Computed values

Compound & Case & Theory & Remark & Average inverse relaxation time for phonon-defect scattering at 2 THz (mass term only) [ns⁻¹] & Average inverse relaxation time for phonon-defect scattering at 3 THz (mass term only) [ns⁻¹] & Average inverse relaxation time for phonon-defect scattering at 4 THz (mass term only) [ns⁻¹] & Average inverse relaxation time for phonon-defect scattering at 6 THz (mass term only) [ns⁻¹] & Average inverse relaxation time for phonon-defect scattering at 8 THz (mass term only) [ns⁻¹] & Average inverse relaxation time for phonon-defect scattering at 12 THz (mass term only) [ns⁻¹] \\
\hline
3C-silicon carbide & C-site Se (Se_{C}), charge state +1, 1 unpaired electron, free-carrier scattering neglected, defect concentration 1 × 10²⁰ cm⁻³ & r2SCAN + T-matrix and Boltzmann transport & this method missed its lab check on dopants that give free carriers; leaves out scattering by the defect's spin or reorientation; sensitive to a small gap between the defect's levels & 0.44 & 3.0 & 15 & 250 & 110 & 62 \\